{"formula": "In6GaPAs6", "sg": "Imm2, #44", "case": "neutral Ga-on-As antisite defect (GaAs) (site 4 of 6), 28-atom supercell, referenced to the pure elements", "xc": "r²SCAN", "formation energy [eV]": 2.06}
{"formula": "nickel gallium selenide (Ni5GaSe8)", "sg": "I-4m2, #119", "case": "P substituting for Se (PSe) (next to 1 Ga and 3 Ni), sublattice concentration 1/16", "xc": "r²SCAN+rVV10", "remark": "doubtful: it includes the strain energy of another functional's geometry", "substitution energy [eV]": 0.33}
{"formula": "titanium tungsten molybdenum sulfide (Ti2WMoS8)", "sg": "Imm2, #44", "case": "neutral vacancy on the S sublattice (VS) (site 1 of 4), 24-atom supercell", "xc": "GFN1-xTB (tight binding)", "remark": "doubtful: the average over energy may be far from the value at the Fermi level itself, and can even change the other way", "density of states within about 0.4 eV of the Fermi level [states/eV per atom]": 0.530}
{"formula": "barium titanium niobium oxide (Ba2TiNbO6)", "sg": "Fm-3m, #225", "case": "neutral Ba self-interstitial (Ba_i), 30-atom supercell", "xc": "HSE", "density of states within about 0.4 eV of the Fermi level [states/eV per atom]": 0.203}